Calculated properties

When CuAuSn in I4/mmm (+4.5% uniaxial strain along [110]) is calculated with r²SCAN (remark: without LO-TO splitting), the highest phonon wavenumber at q = 0 (without LO–TO splitting) is 175 1/cm.
We ran r²SCAN on tetragonal MgCdPbZnSe₄ in I4̄ (under uniaxial strain of +2% in the [110] direction) (remark: without LO-TO splitting) and found that its highest phonon wavenumber at q = 0 (without LO–TO splitting) is 270 1/cm.
We ran r²SCAN on Rb4I3BrF4 in Amm2 (+1.5% uniaxial strain along [001], other dimensions held) (remark: without LO-TO splitting) and found that its highest phonon wavenumber at q = 0 (without LO–TO splitting) is 254 1/cm.
We ran GGA-PBEsol on hexagonal Ti₃IrPdIn₃ in P6̄ (remark: without LO-TO splitting) and found that its highest phonon wavenumber at q = 0 (without LO–TO splitting) is 257 1/cm.
We ran HSE on tetragonal BaAuSi₂Ge in I4mm (remark: without LO-TO splitting) and found that its highest phonon wavenumber at q = 0 (without LO–TO splitting) is 309 1/cm.
When tetragonal Ti₂FeIr₂CuGa₂ in P4̄m2 is calculated with GGA-PBEsol (remark: without LO-TO splitting), the highest phonon wavenumber at q = 0 (without LO–TO splitting) is 304 1/cm.
When cubic CrAl₄ in Im3̄m is calculated with LDA (remark: without LO-TO splitting), the highest phonon wavenumber at q = 0 (without LO–TO splitting) is 430 1/cm.
We ran WC on SrAgBi in P63mc (remark: without LO-TO splitting) and found that its highest phonon wavenumber at q = 0 (without LO–TO splitting) is 148 1/cm.